First-principles data

Compound; Symmetry; Functional; Result
monoclinic BC2Li; C2/m, No. 12; DFT (r2SCAN); V/N 8.3 A^3/atom
triclinic AsHf2LiS3; P-1, No. 2; DFT (r2SCAN); V/N 21.4 A^3/atom
HfPt5P; P4/mmm; DFT (r2SCAN); V/N 15.8 A^3/atom
monoclinic GdOs5Ta4; P2/m, No. 10; DFT (r2SCAN); "ρ 18.07 g/cm^3; cohesive energy (E_coh) 7.92 eV atom⁻¹; DOS at E_F 0.59 per eV per atom"
CrWO4F2; P1; r2SCAN+U; bulk elastic modulus 43 GPa
orthorhombic MnO2Rb; Pmn21, No. 31; r2SCAN+U+rVV10; net spin moment 0.00 μ_B/atom
orthorhombic CuS3Ta; Pnma, No. 62; r2SCAN+rVV10; "ρ 5.82 g/cm^3; cohesive energy (E_coh) 5.26 eV atom⁻¹"
CaFe2HgAs2; P4mm; DFT (r2SCAN); V/N 19.9 A^3/atom